First-principles data

Hg4S3Se (space group I4/mmm)
functional: PET-MAD-S 1.6 (machine-learned potential)
shear modulus (Hill average): 16.86 GPa
Young's modulus (Hill average): 46.72 GPa
elastic constant C11: 79.03 GPa
elastic constant C12: 60.16 GPa
elastic constant C13: 61.63 GPa
elastic constant C33: 88.39 GPa